DFT results

GGA-PBEsol predicts that CSiO4 in F-43m, No. 216 has a shear modulus (VRH average) of 70.81 GPa, a polycrystalline Young's modulus (Hill) of 188.3 GPa, a second-order elastic constant C11 of 240.2 GPa, a second-order elastic constant C12 of 156.5 GPa, a second-order elastic constant C44 of 100.7 GPa and a νH of 0.330.
r²SCAN gives a two-dimensional crystal of SnGeBi4Se8 (+2.4% in-plane biaxial strain) (remark: doubtful: the k-mesh, or the interpolation on it, may be too coarse) a workfunction of 5.85 eV.
GGA-PBEsol gives Ag2H2OTe in Pm, No. 6 a crystallographic density Dx of 6.255 g/cm3, a mean NN distance of 1.622 Å, an a of 4.385 Å, a lattice constant b of 4.342 Å, a cell parameter along the c axis of 5.098 Å and an angle β between the conventional lattice vectors a and c of 98.82 degrees.
PBE+D3(BJ) predicts that HfSnS2Se2 in P2/m, No. 10 (ε_biax = -0.5% in the (100) plane) has a longest Hf–X distance (X = first-shell neighbor) of 2.717 Å and a (100) out-of-plane strain of 0.455 %.